First-principles data

compound; symmetry; system; functional; lattice thermal conductivity along c at 600 K by the Boltzmann equation in r2SCAN [W/(m K)]
coesite (silicon dioxide); C2/c, #15; temperature: 600; r2SCAN; 4.99